Within rev-vdW-DF2, Me-amd/CoSi2(110) (Co/Si-terminated) (1.21 nm² cell, Me-amd: N,N'-dimethylacetamidinate) is found to have a Φ at 3.3 adsorbates per nm² of 2.36 eV and a Bader net charge per adsorbed species (mean) at 3.3/nm² of -0.75 e. A substitutional Mg impurity (Mg_Ru) in ruthenium (Ru) (space group No. 194) was studied in r²SCAN + defect scattering theory, where its average residual resistivity per at.% over crystal directions, dilute limit equals 6.68 μΩ cm per at.%, its a-axis residual resistivity per atomic percent in the dilute limit equals 7.13 μΩ cm per at.% and its Δρ0,c per at.% in the dilute limit equals 5.76 μΩ cm per at.%. Within PBEsol at r²SCAN's lattice, a C substitutional on Si (C_Si) in β-silicon nitride (charge +1, Cs symmetry, local vibrational mode: the highest of 2, mainly a stretch of N-C) is found to have a harmonic frequency of 1264 cm^-1. Within DFT-HSE06, C on Si's site next to Zn on Si's site in diamond cubic Si (space group Fd-3m) (charge -1, spin 1/2, about Cs symmetry, nucleus: Si with 3 Si at 2.34 to 2.36 Å and 1 Zn at 2.42 Å, 3.78 Å from the atom with the most spin) (remark: rough, as it's sensitive to the k-mesh; the isotropic part lacks core polarization) is found to have a ²⁹Si A-tensor principal component of least magnitude of 9.24 MHz, a ²⁹Si hyperfine parameter A2 (principal values ordered by magnitude) of 11.1 MHz and a largest-magnitude principal component of A(²⁹Si) of 11.5 MHz. Within DFT-r2SCAN, an O atom (bonded to 2 In and 1 Ga; 3.69 Å from the defect) at interstitial H (charge -1; as a hydroxyl; nearest metals Zn at 2.4 Å, Zn at 2.6 Å, In at 2.8 Å, Zn at 3.2 Å and In at 3.3 Å) in amorphous InGaZnO4 of low density (5.53 g/cm³) (remark: not checked against measurements; a learned potential made the glass; metals trap two of the electrons, and in HSE06 such forms are almost never as stable as charge +1; without the cell's charged background, about 0.2 eV higher per unit of positive charge; with the core hole its sign may differ) is found to have an O 1s binding energy shift without final-state effects, relative to the O average in the defect-free film of -0.47 eV and an initial-state O 1s core-level shift (CLS) from the same atom's binding energy in the pristine structure of -0.16 eV. P42/nmc tetragonal ZrO2, Zn on 3.12% of cation sites, compensating O vacancies on 1.56% of O sites (coherent with the (111) plane of the polar phase at -2% biaxial strain, in its own most stable orientation, one SQS supercell (Zr31ZnO63)) was studied in r²SCAN+rVV10 (remark: not checked against measurements), where its min(apc, bpc, cpc) equals 5.068 Å, its intermediate pseudo-cubic cell parameter equals 5.070 Å and its longest pseudocubic lattice constant equals 5.196 Å. Within r²SCAN+rVV10, the etch step *Hf + *OH + HI(g) → *Hf-I + H2O(g) (HI turning OH into H2O) on amorphous HfO2 (6.7 OH/nm²) (1.19 nm² supercell) (remark: one patch of a glass that a learned potential made) is found to have a ZPE(separated products) − ZPE(separated reactants) of 0.07 eV. Within DFT-PBEsol, ruthenium as a solute on the (110) face of molybdenum (Mo) (space group No. 229) (unreconstructed vicinal (5 4 -1) surface, steps along [1-11], terrace width 11.5 Å, one Ru per 8.1 Å of step length, Ru substituting for a surface-layer Mo atom in the middle of the terrace) (remark: converged only to about 0.04 eV) is found to have a work-function shift Δφ with respect to the clean surface of 0.00 eV. Within HSE06 on r²SCAN geometries, a Ga atom (neighbours O at 1.83, 1.85 and 1.89 Å; H at 1.57 Å; nearest metal Ga at 3.00 Å; 1.57 Å from the defect) at an O vacancy holding one H (charge +1; as H on metal; the missing O was bonded to 2 Ga and 2 Zn; nearest metals Ga at 1.8 Å, Zn at 2.1 Å, Ga at 2.4 Å, Zn at 2.6 Å and Ga at 3.4 Å) in amorphous gallium zinc oxide with an atomic Ga:Zn ratio of 2:1 (remark: such values missed their lab check; a learned potential made the glass; the sign means little, as η is near 1) is found to have a ⁷¹Ga NMR quadrupolar coupling parameter C_Q of -21.5 MHz and an EFG asymmetry parameter η of 0.98. Within HSE06 (partly with r²SCAN force constants) + T-matrix and Boltzmann transport, a Zn substitutional on C (Zn_C) in 4H-silicon carbide (space group No. 186) (polytype 4H, site C(h), charge state 0, 2 unpaired e⁻, defect conc. 1E20/cm³, avg. over directions) (remark: the same calculation in r2SCAN missed its lab check; leaves out scattering by the defect's spin or reorientation; may not be converged in the phonon mesh; from a small supercell, whose images affect the defect strongly) is found to have a phonon heat conductivity at a temperature of 200 K of 211 W/(m·K), a phonon heat conductivity at a temperature of 400 K of 107 W/(m·K) and a phonon heat conductivity at a temperature of 600 K of 76.7 W/(m·K). Within rev-vdW-DF2//r²SCAN+rVV10, the reaction SiMe3(NMe2) → SiMe3* + NMe2* (SiMe3(NMe2) = (dimethylamino)trimethylsilane) on bare WC(0001), ending in W (surface cell area 0.88 nm²) (remark: r2SCAN+rVV10 missed its lab check on barriers; a higher saddle may lie on the way; a lower, reacted state exists; an unconfirmed saddle) is found to have an Ea from the adsorbed state of 0.57 eV. an isolated system of one neutral helium atom and one neutral barium atom (μ < 0 if Ba is δ−, lowest-energy electronic solution found) was studied in scalar-relativistic r²SCAN, where its dipole moment at a separation of 1.4 Å equals 1.98 D, its dipole moment at a separation of 1.5 Å equals 1.40 D, its dipole moment at a separation of 1.6 Å equals 0.82 D, its dipole moment at a separation of 1.8 Å equals -0.22 D, its dipole moment at a separation of 2 Å equals -0.99 D and its dipole moment at a separation of 2.2 Å equals -1.48 D.